DFT results

Formula; Symmetry; System; Theory; Result
T′-lanthanum cuprate; No. 139; +3.6% [001]/[110] shear strain; DFT (r2SCAN); "density of electronic states g(E) within roughly 0.2 eV on either side of the Fermi level 0.108 states/eV per atom; E_strained − E_unstrained 2.737 meV atom⁻¹; stress in shear 1.695 GPa"
orthorhombic intermetallic NiCu2Al4; No. 65; -; DFT (LDA); density of electronic states g(E) within roughly 0.2 eV on either side of the Fermi level 0.189 states/eV per atom
La2Sb2Te3; R-3m; -; r2SCAN+rVV10; density of electronic states g(E) within roughly 0.2 eV on either side of the Fermi level 0.842 states/eV per atom
CuW3; Immm; on the lattice of TiW3; DFT-PBEsol; "density of electronic states g(E) within roughly 0.2 eV on either side of the Fermi level 0.771 states/eV per atom; mean carrier speed at the Fermi energy 3.679 10⁵ m/s"
HfZrVSe6; R3; -; optB88-vdW; "density of electronic states g(E) within roughly 0.2 eV on either side of the Fermi level 0.568 states/eV per atom; spin polarization around the Fermi energy 80.18 %; largest single-site spin moment (m_max) 1.313 μ_B"
cubic intermetallic CaLaGa4; No. 216; -; DFT-PBEsol; "density of electronic states g(E) within roughly 0.2 eV on either side of the Fermi level 0.547 states/eV per atom; VRH shear modulus G 33.73 GPa; VRH Young's modulus 86.19 GPa; elastic stiffness c11 111.8 GPa; elastic stiffness c12 40.99 GPa; elastic stiffness c44 32.68 GPa"
orthorhombic intermetallic MnFe2Al3; No. 65; at p = 6 GPa; DFT (LDA); "density of electronic states g(E) within roughly 0.2 eV on either side of the Fermi level 1.015 states/eV per atom; spin polarization around the Fermi energy -55.58 %; largest single-site spin moment (m_max) 1.931 μ_B"
orthorhombic aluminum bismuth telluride (AlBiTe); No. 36; constrained to the AlBiSe lattice; DFT (r2SCAN); density of electronic states g(E) within roughly 0.2 eV on either side of the Fermi level 0.202 states/eV per atom